DFT results

r2SCAN gives hexagonal N35 Si14 Ta8 Tl1 W6 (P-6) a net spin moment of 0.00 μ_B/atom.
r2SCAN gives Ga2SbAsSe2 (Pbam) a net spin moment of 0.00 μ_B/atom.
r2SCAN predicts that monoclinic Ga1 O48 Si22 V1 (C2) has a net spin moment of 0.00 μ_B/atom.
r2SCAN predicts that monoclinic As2 Hf1 O5 (C2/c) has a net spin moment of 0.00 μ_B/atom.
r2SCAN+rVV10 gives orthorhombic Al1 C40 Si38 Ta1 (Pmm2) a net spin moment of 0.00 μ_B/atom.
revTPSS gives trigonal Ga2 Ir3 Zn1 (P-3m1) a net spin moment of 0.00 μ_B/atom.
r2SCAN predicts that orthorhombic Ir2 Ru6 V1 (Cmcm) has a net spin moment of 0.00 μ_B/atom.
r2SCAN predicts that triclinic Fe7 Pd3 (P-1) has a net spin moment of 2.11 μ_B/atom.
r2SCAN+rVV10 gives orthorhombic Li2 Te1 (Pnma) a net spin moment of 0.00 μ_B/atom.
r2SCAN gives orthorhombic Al4 Rh3 (Cmmm) a net spin moment of 0.00 μ_B/atom.
r2SCAN predicts that tetragonal Hg2 Mg5 Rh4 (I4/mmm) has a net spin moment of 0.00 μ_B/atom.
r2SCAN predicts that CeY11Co35GaB24 (Amm2) (remark: the magnetic order is undecided) has a net spin moment of 0.05 μ_B/atom.
r2SCAN gives orthorhombic Ho1 Sc3 Se1 (Pbcm) (remark: 4f moments left out; the magnetic order is undecided) a net spin moment of 0.28 μ_B/atom.
r2SCAN predicts that tetragonal Hf1 Se2 Si2 Zr1 (P4mm) has a net spin moment of 0.00 μ_B/atom.
r2SCAN+rVV10 predicts that Pt2InP (P-4m2) has a net spin moment of 0.00 μ_B/atom.
r2SCAN gives cubic Al6 Ba1 Li4 O12 (I-43m) a net spin moment of 0.00 μ_B/atom.
r2SCAN gives orthorhombic Al1 S6 Sm3 (Cmc2$_1$) (remark: 4f moments left out) a net spin moment of 0.00 μ_B/atom.
r2SCAN+rVV10 predicts that orthorhombic Lu2 Pb1 Se4 (Pnma) has a net spin moment of 0.00 μ_B/atom.
r2SCAN predicts that rhombohedral F11 H3 O14 Y14 (R3) has a net spin moment of 0.00 μ_B/atom.
r2SCAN+rVV10 predicts that rhombohedral Ba2 Bi3 Pr2 (R-3m) (remark: 4f moments left out; the magnetic order is undecided) has a net spin moment of 0.14 μ_B/atom.
r2SCAN gives trigonal Cu2 H1 I1 Ir1 La4 Si3 (P3m1) a net spin moment of 0.00 μ_B/atom.
r2SCAN+rVV10 predicts that orthorhombic Ca4 N1 Tl1 (Cmcm) has a net spin moment of 0.04 μ_B/atom.
r2SCAN+D4 gives monoclinic Br2 Se2 Ta1 (C2/m) a net spin moment of 0.00 μ_B/atom.
r2SCAN+rVV10 gives K4(S4)(SH)2 (P1) a net spin moment of 0.00 μ_B/atom.